DFT results

According to RPBE on rescaled r2SCAN geometries, the boron interstitial in titanium nitride (Fm-3m) (p(B2H6) = p(H2) = 1 bar, assuming no compound formation) (remark: not checked against measurements) has a log10 of the boron solubility (atoms per host atom) at 100 °C of -57.5, a log10 of the boron solubility (atoms per host atom) at 400 °C of -29.4 and a log10 of the boron solubility (atoms per host atom) at 800 °C of -16.3.

According to RPBE on rescaled r2SCAN geometries, the B–vacancy complex in rhodium metal (Fm-3m) (exposed to B2H6 and H2 at 1 bar each, equilibrium vacancy population, compound formation suppressed) (remark: not checked against measurements) has a log10 of the boron solubility (atoms per host atom) at 100 °C of -5.9.

According to r2SCAN+rVV10 on rescaled r2SCAN geometries, the boron interstitial in tantalum carbide (Fm-3m) (p(B2H6) = p(H2) = 1 bar, assuming no compound formation) (remark: not checked against measurements) has a log10 of the boron solubility (atoms per host atom) at 100 °C of -46.3, a log10 of the boron solubility (atoms per host atom) at 400 °C of -23.2 and a log10 of the boron solubility (atoms per host atom) at 800 °C of -12.4.